At the r²SCAN+U level, Sr2MnSn2O8 in C2/m shows a distance to the convex hull of 26 meV/atom, a ρ_calc of 5.44 g/cm³ and a SOC-corrected formation energy of -2.394 eV/atom.
At the DFT-r2SCAN level, ilmenite-type CdTiO3 shows a distance to the convex hull of 0.0 meV/atom, an atomization energy per atom of 5.40 eV/atom and a ρ_calc of 5.85 g/cm³. Experiment gives it a density of 5.8 g/cm³ (ilmenite).
At the DFT-r2SCAN level, Cu2HgSiSeS3 in Cm shows a distance to the convex hull of 30 meV/atom, an atomization energy per atom of 3.49 eV/atom, a ρ_calc of 5.51 g/cm³ and a SOC-corrected formation energy of -0.458 eV/atom.
At the DFT-r2SCAN level, Cu2GaAlSe4 in I-42m shows a distance to the convex hull of 13 meV/atom, an atomization energy per atom of 3.69 eV/atom and a ρ_calc of 5.17 g/cm³.